Calculated properties

When Sn₃Si₅ (I4̄2m) is calculated with LDA (remark: without LO-TO splitting), the highest-frequency Γ mode without LO–TO splitting is 460 1/cm.